Calculations on TiMnNi2Ga2 in P63/mmc with GGA-PBE yield an energy of formation of -0.4 eV/atom.
Calculations on BaLaAlTiO₆ in F4̄3m with HSE06 hybrid DFT yield a computed least direct gap of 4.43 eV.
With r2SCAN, of the electrons alone, we obtain for strontium metatantalate in P6₃/mcm a refractive index of 1.934 and a birefringence of 0.292.
With r2SCAN meta-GGA, we obtain for AgAs₂P₂Br in P1̄ a volume of 25 Å³/atom.
Calculations on NiMo₂O₆ in P4₂/mnm with r2SCAN meta-GGA yield a net moment of 0.2 μB/atom.
Calculations on Co2TiO4 in R3m with r2SCAN+U+rVV10 yield a net moment of 0.4 μB/atom.
Calculations on Cs₂PdAs₂ in Cmcm with HSE06 hybrid DFT yield a computed band gap of 1.5 eV.
Calculations on TcSI in I4̄m2 with r2SCAN+rVV10 yield a density of 6.10 g/cm³, a cohesive energy of 4.12 eV/atom and a states at Fermi level of 0.143 per eV per atom.